Simulation summary

| Formula | Symmetry | Method | Result |
|---|---|---|---|
| SrInTaO5 | C2/c, monoclinic | r2SCAN | mean atomic volume 14.9 Å3/atom |
| Y4Ir7Ge6 | Im-3m | r2SCAN | per-atom electron population of the occupied Y(4d) states 2.1; DOS-weighted average of E − EF over occupied Y 4d states -3.44 eV; per-atom electron population of the occupied Ir(5d) states 8.0; DOS-weighted average of E − EF over occupied Ir 5d states -2.97 eV; per-atom electron population of the occupied Ge(4s) states 1.3; DOS-weighted average of E − EF over occupied Ge 4s states -9.42 eV |